formula; symmetry; case; functional; result
Na6TeO6; P21/c; -; DFT-r2SCAN; atomic volume 12.9 Å³/atom
CsPO₃; No. 14; -; G0W0@r2SCAN, before the exciton; calculated G₀W₀ quasiparticle gap (excitonic effects neglected) 8.85 eV
tantalum niobium telluride (TaNbTe₄); No. 1; -; r2SCAN+rVV10; net spin moment 0.00 μB/atom
iron germanide (Fe₅Ge); No. 123; double counting: fixed, bands: pbesol, kelvin: 600; PBEsol+DMFT at 600 K with a fixed double counting; "magnetic-ion PDOS normalized to the total DOS at the poorer DMFT gap edge (0 when the gap is absent or determined by a wide band) 0.00 %; site-averaged persistent magnetic moment μ_Fe in DMFT 1.69 μ_B"